{"compound": "TmMoO4", "space_group": "P-1", "method": "DFT-r2SCAN", "ρ_calc [g/cm3]": 7.25, "energy relative to competing phases [meV per atom]": 72}
{"compound": "BaSr2V2O8", "space_group": "R-3m", "method": "DFT-r2SCAN", "ρ_calc [g/cm3]": 4.77, "energy relative to competing phases [meV per atom]": 0, "energy of cohesion [eV atom⁻¹]": 6.03}
{"compound": "SrZn3Ga", "space_group": "I-4m2", "method": "DFT-r2SCAN", "ρ_calc [g/cm3]": 5.85, "energy relative to competing phases [meV per atom]": 37, "energy of cohesion [eV atom⁻¹]": 2.13, "DOS at E_F [per eV per atom]": 0.41}
{"compound": "Ca3Ni3Ga8", "space_group": "Immm", "method": "DFT-r2SCAN", "ρ_calc [g/cm3]": 5.79, "energy relative to competing phases [meV per atom]": 65, "energy of cohesion [eV atom⁻¹]": 3.54, "DOS at E_F [per eV per atom]": 0.36}
{"compound": "Y12Ag5In", "space_group": "Immm", "method": "DFT-r2SCAN", "ρ_calc [g/cm3]": 5.68, "energy relative to competing phases [meV per atom]": 33, "energy of cohesion [eV atom⁻¹]": 3.91, "DOS at E_F [per eV per atom]": 0.80}
{"compound": "MgZnSn", "space_group": "F-43m", "method": "DFT-r2SCAN", "ρ_calc [g/cm3]": 5.34, "energy relative to competing phases [meV per atom]": 23, "energy of cohesion [eV atom⁻¹]": 2.27, "DOS at E_F [per eV per atom]": 0.19}
{"compound": "Bi2SbTe3", "space_group": "P-3m1", "method": "DFT-r2SCAN", "ρ_calc [g/cm3]": 7.19, "energy relative to competing phases [meV per atom]": 11, "energy of cohesion [eV atom⁻¹]": 2.54, "DOS at E_F [per eV per atom]": 0.02}
{"compound": "LaCuGe2", "space_group": "Cmcm", "method": "DFT-r2SCAN", "ρ_calc [g/cm3]": 7.18, "energy relative to competing phases [meV per atom]": -16, "energy of cohesion [eV atom⁻¹]": 4.57, "DOS at E_F [per eV per atom]": 0.27}